Calculated properties

With r2SCAN+rVV10, we obtain for the (1 0 0) face of CsNaSb (I4/mmm) (slab thickness = 10.9 Å) a surface energy γ of 0.39 J m⁻².

With PBEsol, we obtain for Pb substituting for In in Zr5In (P-62m) (1 in 6) a ΔE_sub of 0.26 eV.

Calculations on a Cr substitutional on Ru in F6PdRu (R-3) (1 out of 4) with r²SCAN (remark: doubtful: the run may have ended in a false, metastable or unconverged electronic or spin state) yield a ΔE_sub of -4.48 eV.

Calculations on the (1 1 0) face of As2BRb3 (C2/c) (slab thickness = 6.5 Å) with HSE06 yield an electron affinity of 1.42 eV.